Calculated properties

amorphous InGaZnO4 (cooled at 3 K/ps), Zn atom (bonded to 4 O; 2.71 Å from the defect) at an O vacancy (charge +2; the missing O was bonded to 1 Ga and 2 Zn; nearest metals Ga at 2.0 Å, Zn at 2.1 Å, Zn at 2.7 Å, Ga at 3.1 Å and Ga at 3.1 Å) by LAK on r²SCAN geometries (remark: such values missed their lab check; a learned potential made the glass; the structure isn't a minimum in HSE06; includes a lasting rearrangement of the glass) => C_Q(⁶⁷Zn) 33.6 MHz
amorphous In-Ga-Zn oxide (In:Ga:Zn = 2:1:1), Zn atom (bonded to 4 O; 2.71 Å from the defect) at interstitial H (charge -1; as H on metal; nearest metals In at 1.8 Å, Ga at 2.6 Å, Zn at 2.7 Å, Zn at 2.7 Å and In at 2.7 Å) by HSE06 on r²SCAN geometries (remark: such values missed their lab check; a learned potential made the glass; usually not the lowest form at this charge; includes a lasting rearrangement of the glass) => C_Q(⁶⁷Zn) 18.4 MHz